Simulation summary

At the DFT (r2SCAN) level, a (0001) slab of ZrTi2Mn3 [R3m] shows an E_surf of 2.13 J m⁻².

At the DFT (r2SCAN) level, Nb4Ge3 [I-43d] shows a ΔH_f of -0.41 eV per atom.

According to DFT (r2SCAN), Sr4O2(SO4)S [C222] has an average volume per atom of 19.2 Å^3/atom.

According to DFT (r2SCAN), MoNi2Cu [P4/mmm] has a ΔH_f of 0.03 eV per atom.

According to HSE06+D3, Bi2CuInO6 [P-1] has a ΔH_f of -1.04 eV per atom.

According to DFT (r2SCAN), B6As [Pmna] has an average volume per atom of 9.5 Å^3/atom.

According to DFT (r2SCAN), NaZnBi6 [R-3m] has a ΔH_f of -0.07 eV per atom.

According to r²SCAN+rVV10, InZrSbO6 [P2] has a total magnetic moment per atom of 0.00 Bohr magnetons per atom.